Formula & Space group & Case & Functional & Remark & Result \\
\hline
KCaAs & P4/nmm & neutral K interstitial, 24-atom cell, μ$_{i}$ = μ$_{i}$(pure element) & r2SCAN & - & formation enthalpy 1.40 eV \\
Al & - & (0001) film, about 14 Å thick & LDA & doubtful & average DOS within approximately ±0.2 eV of the Fermi level 0.438 states/eV per atom \\
Zr$_{3}$Ta$_{2}$AlC$_{2}$ & P3m1 & neutral missing Zr atom (site 2 of 3), 32-atom cell, μ$_{i}$ = μ$_{i}$(pure element) & r2SCAN+rVV10+SOC & - & formation enthalpy 5.67 eV \\
HfTa$_{2}$C$_{2}$ & Immm & neutral Ta antisite on the Hf site, 35-atom cell, μ$_{i}$ = μ$_{i}$(pure element) & PBEsol & - & formation enthalpy 0.66 eV \\
Nb$_{2}$V$_{3}$W$_{3}$ & Cmmm & - & MACE-MPA-0 (machine-learned potential) & - & compression modulus 244 GPa \\
CsYbI$_{3}$(001) & Pnma & 8.3 Å thick film & HSE06 & doubtful: it includes the strain energy of another functional's geometry & E$_{surf}$ 0.15 J m-2 \\
Zr$_{2}$TiSe$_{3}$Te$_{3}$ & Cm & - & LDA & - & average DOS within approximately ±0.4 eV of the Fermi level 0.328 states/eV per atom \\
Ti4RuNi3Si4 & Pm & Bi substituting for Si (site 4 of 4), 1 in 8 & r2SCAN & - & substitution energy E$_{sub}$ 2.53 eV \\